Calculated properties

- alpha-cristobalite SiO₂ (101) surface bearing 4.9 F per square nanometre, ligand transfer F* + HfCl4 → Cl* + HfFCl3, which hands Cl to a top Si atom (originally bonded to 3 O and 1 F), periodic surface cell, 1.63 nm² in area: rev-vdW-DF2//r²SCAN+rVV10 (remark: r2SCAN+rVV10 missed its lab check on barriers; a higher saddle may lie on the way) activation barrier (from the adsorbed state) 1.00 eV, transition-state energy (relative to the separated reactants) 0.69 eV, reverse barrier (from the adsorbed products) 0.75 eV, overall barrier (largest rise from any state to a later one, desorption included) 1.00 eV